According to r2SCAN, the trigonal BaVRuO6 (11-20) surface [P312, #149] (7.7 Å thick film) (remark: not the ground state) has a surface energy per unit area of 0.44 J m-2.
At the PET-OMat-S (machine-learned potential) level, the monoclinic LiBeN (001) surface [P2_1/c, #14] (7.1 Å thick film) shows a surface energy per unit area of 2.39 J m-2.
According to r2SCAN+rVV10, the (0001) surface of Fe3As [P63/mmc] (4.2 Å film) (remark: doubtful: it includes the strain energy of another functional's geometry) has a surface energy per unit area of 1.64 J m-2.
At the r2SCAN+SOC level, the monoclinic WTaAs3 (100) surface [C2/m, #12] (22.1 Å thick film) (remark: doubtful: it includes the strain energy of another functional's geometry) shows a surface energy per unit area of 0.67 J m-2.